Simulation summary

| crystal | symmetry | system | theory | remark | formation energy [eV per atom] | experiment |
|---|---|---|---|---|---|---|
| zinc tin nitride | Pm, monoclinic | - | DFT-r2SCAN | - | 0.01 | - |
| zinc fluoride | Fm-3m, cubic | - | DFT-PBE | - | -2.16 | ZnF2 (P42/mnm): formation enthalpy = -764.4 kJ/mol, or -2.641 eV/atom (298 K, fluorine bomb calorimetry) |
| Hg<sub>5</sub>S<sub>2</sub>Se<sub>2</sub>Te | C222, orthorhombic | - | PBEsol+D3(BJ) | doubtful: it includes the strain energy of another functional's geometry | -0.17 | - |
| Ti<sub>2</sub>PbSrO<sub>6</sub> | Amm2, orthorhombic | - | SevenNet-l3i5+D3(BJ) (machine-learned potential) | - | -2.80 | - |
| SnZnTe2 | R-3m | - | RPBE | - | -0.24 | - |
| SiSn | Cm, monoclinic | - | PET-OMAD-S (machine-learned potential) | - | 0.14 | - |
| Ni<sub>3</sub>Ag<sub>2</sub> | R-3m, rhombohedral | - | DFT-PBEsol | - | 0.20 | - |
| 1T-FeCl2 | P-3m1 | started as octahedral (1T) | PET-OMat-S (machine-learned potential) | doubtful: it includes the strain energy of another functional's geometry | -0.88 | FeCl2 (lawrencite, R-3m): formation enthalpy = -341.8 kJ/mol (298 K) |
| CuGaCr4S8 | F-43m | - | DFT (LDA) | doubtful: it includes the strain energy of another functional's geometry | -0.72 | - |
| GaInSc<sub>2</sub>O<sub>6</sub> | R-3, rhombohedral | R-3 order with 0% unlike pairs | DFT (LDA) | - | -2.91 | - |
| CdPd<sub>2</sub>Lu<sub>2</sub> | P4/mbm, tetragonal | - | DFT-r2SCAN | - | -0.82 | - |
| Al<sub>2</sub>NbTi | Pmmm, orthorhombic | - | TPSS | - | -0.38 | - |
| CuCaSi | P-62m, hexagonal | - | DFT-PBEsol | doubtful: it includes the strain energy of another functional's geometry | -0.28 | - |
| Sr4Hf3O10 | I4/mmm | - | DFT-PBE | doubtful | -3.23 | - |
| HfZrPb<sub>2</sub>O<sub>6</sub> | Pmm2, orthorhombic | - | DFT-PBE | - | -2.54 | - |
| Pt<sub>2</sub>Ni<sub>2</sub>GeSi<sub>3</sub> | Pm, monoclinic | - | PET-OMat-S (machine-learned potential) | - | -0.50 | - |
| BaSn3O4 | Cm | - | r2SCAN+rVV10 | doubtful: it includes the strain energy of another functional's geometry | -1.68 | - |
| Ga<sub>4</sub>As<sub>3</sub>Sb | Cm, monoclinic | - | DFT-PBE | - | -0.30 | - |
| AlGa<sub>3</sub>As<sub>4</sub> | Cc, monoclinic | - | PBE+D3(BJ) | doubtful: it includes the strain energy of another functional's geometry | -0.32 | - |
| Al<sub>2</sub>In<sub>2</sub>ScN<sub>5</sub> | R3m, rhombohedral | - | SevenNet-l3i5 (machine-learned potential) | - | -0.77 | - |
| Ge<sub>2</sub>Sb<sub>2</sub>SeTe<sub>4</sub> | Cm, monoclinic | - | DFT-PBE | doubtful: it includes the strain energy of another functional's geometry | -0.07 | - |
| Hf<sub>3</sub>GeO<sub>8</sub> | C2/m, monoclinic | - | MACE-MPA-0+D3(BJ) (machine-learned potential) | - | -3.24 | - |
| AlAuOSe | P4/nmm, tetragonal | - | MACE-MPA-0 (machine-learned potential) | - | -1.32 | - |
| RuZrSr<sub>2</sub>O<sub>6</sub> | P4/mmm, tetragonal | started as P4mm | DFT-r2SCAN | doubtful: it includes the strain energy of another functional's geometry | -2.77 | - |